{"compound": "F7PrPt", "space_group": "#14", "method": "r2SCAN", "average volume per atom [Å3/atom]": 15.4}
{"compound": "BaPdPt", "space_group": "#74", "method": "r2SCAN", "average volume per atom [Å3/atom]": 21.4}
{"compound": "AuIr2La6Ru", "space_group": "#146", "method": "r2SCAN", "average volume per atom [Å3/atom]": 30.9}
{"compound": "HfP6Zr5", "space_group": "#12", "method": "r2SCAN", "average volume per atom [Å3/atom]": 18.4}
{"compound": "CsIrO4", "space_group": "#15", "method": "r2SCAN", "average volume per atom [Å3/atom]": 20.0}
{"compound": "AlCrRh6", "space_group": "#123", "method": "r2SCAN", "average volume per atom [Å3/atom]": 13.6}
{"compound": "C12H17PS", "space_group": "#1", "method": "r²SCAN+rVV10", "average volume per atom [Å3/atom]": 9.6}
{"compound": "AlB2Ir5La2", "space_group": "#127", "method": "r2SCAN", "average volume per atom [Å3/atom]": 15.4}